## cubic gallium arsenide, Ag_Ga defect, charge -1, spin 1/2, about C1 symmetry, nucleus: As with 3 Ga at 2.40 to 2.44 Å and 1 Ag at 2.51 Å, 4.06 Å from the atom with the most spin
r2SCAN on HSE06 geometries results
remark: sensitive to the k-mesh
C_Q(⁷⁵As): -66.0 MHz
site spin magnetisation (Voronoi-cell integration): 0.088 electrons

## rutile SnO2 [P42/mnm], Bi on Sn's site, charge 0, spin 1/2, about D2h symmetry, nucleus: Bi with 6 O at 2.16 to 2.18 Å, part of the defect and with the most spin
PBEsol on HSE06 geometries results
remark: the isotropic part lacks core polarization
isotropic hyperfine constant a_iso of bismuth-209: 22563 MHz
b for ²⁰⁹Bi (A∥ = a + 2b): -3.34 MHz

## α-cristobalite SiO2(101) with a single-silanol density of 4.9 nm⁻², band of the Si-O stretch of OH bonded to Si (mixed with the motion of the slab's own bonds; bend of OH bonded to Si; the higher in wavenumber of 2 such; 6 modes per cell) at the reacting site after the step Zr-O-H* + HfCl4 → Zr-O-HfCl3* + HCl (earlier: ZrCl4 binds at O-H and loses Cl as HCl, then H2O replaces the grafted group's Cl with OH, releasing HCl (three times)), cell area 1.6 nm²
rev-vdW-DF2 results
remark: not checked against measurements; the product may have lower forms
IR band intensity per simulation cell (electric field along the surface normal): 44 km/mol

## bare rutile TiO2(110), ordered monolayer of the thiol C11H24S (R-SH → RS* + H*, R = undecyl, H* on a surface anion), 5.23 molecules per nm², 2 per cell
optB88-vdW on rev-vdW-DF2 geometries results
remark: this kind of calculation missed its lab check; sensitive to the slab's thickness; such changes were mostly too negative; not every molecule is bonded to the surface; protons moved, so the layer isn't quite the equation's product
work function shift relative to the uncoated surface, from the vacuum potential step in the absence of band bending: -0.98 eV

## amorphous oxide of In and Ga in the atomic ratio 2:1, Ga atom (bonded to 4 O; to 5 O without the defect; 2.22 Å from the defect) at an O vacancy (charge 0; the missing O was bonded to 2 In and 2 Ga; nearest metals Ga at 1.6 Å, In at 2.1 Å, Ga at 2.2 Å, In at 2.4 Å and Ga at 3.4 Å)
DFT (r2SCAN) results
remark: such values missed their lab check; a learned potential made the glass; the structure isn't a minimum in HSE06
⁷¹Ga quadrupolar coupling constant C_Q: 35.6 MHz
EFG asymmetry parameter η: 0.28

## β-Si3N4(0001) with 6.0 NH2 and 6.0 NH per nm², loss peak (mostly the antisymmetric N-H stretch of weakly hydrogen-bonded NH2 bonded to Hf and Si) in the infrared difference spectrum (after less before, reacting groups only, field normal to the surface, 20 cm-1 line width) of the step N-HfCl3* + N2H4 → N-HfCl2(NHNH2)* + HCl (earlier: HfCl4 binds at N-H and loses Cl as HCl), 1.5 nm² cell
r2SCAN+rVV10 results
remark: not checked against measurements; the product may have lower forms
IR int. loss (normalized per cell, height-matched single line): 8.3 km/mol

## thermal Ni(iPr-dad)2/O2/H2 ALD process for Ni on Ni(111), doses: 10 Pa for 2 s then 100 Pa for 10 s then 100 Pa for 10 s, with 5 s purges, iPr-dad: 1,4-diisopropyl-1,4-diazabutadiene
a mean-field microkinetic model on optB88-vdW//rev-vdW-DF2 (worse than guessing on published processes) results
remark: this model missed its lab check; the model has no sink for the precursor's carbon, so any that stays limits growth; self-limited growth, with solid C favoured
net growth per cycle (GPC) of Ni at 200 °C: 0.34 atoms/nm²

## monoclinic HfO2 [P21/c], Al on Hf's site next to Nb on Hf's site, in its lowest form at each charge
DD-r2SCAN results
remark: the supercell may bias an open shell's anisotropy; not checked against measurements
lowest principal elastic dipole moment at charge -1 and E_F = E_v (positive sign: defect expands the lattice): -20.6 eV
middle eigenvalue of the elastic dipole tensor, charge state -1, E_F at the valence band maximum (positive for lattice expansion): -4.6 eV
elastic dipole tensor, max. principal value (q = -1, E_F at VBM, > 0 for expansion): -1.9 eV